{"formula": "SrCu2O3", "sg": "Cmmm, #65", "case": "cadmium dopant on a strontium site, 1 in 6", "xc": "HSE06", "density of states within about 0.4 eV of the Fermi level [states/eV per atom]": 0.241}
{"formula": "ZrPtAl", "sg": "P-62c, #190", "case": "iridium dopant on a platinum site (next to 6 Al and 3 Zr), 1 in 12", "xc": "r2SCAN+SOC", "density of states within about 0.4 eV of the Fermi level [states/eV per atom]": 0.480}